Computed values

| Crystal | Symmetry | Case | Theory | Remark | Result |
|---|---|---|---|---|---|
| GaMg<sub>4</sub>Sn<sub>5</sub> | P4/mmm, #123 | (101) face, 9.9 Å film | r²SCAN+rVV10 | - | electron work function 3.8 eV |
| Mg2SnSiN4 | P21 | neutral Mg vacancy (site 2 of 2), 32-atom cell, from the pure elements | mBEEF | doubtful: it includes the strain energy of another functional's geometry | E<sub>f</sub> 6.5 eV |
| beta-molybdenum diboride | R-3m, #166 | substitutional aluminum on the molybdenum site, 1 in 8 | r²SCAN+SOC | - | near-Fermi-level density of states (DOS, window half-width ≈ 0.4 eV) 0.221 states/eV per atom |
| MoZn3 | Pm-3m | (111) surface, 11.0 Å film | MS1 | - | calculated E<sub>gap</sub> 0.0 eV |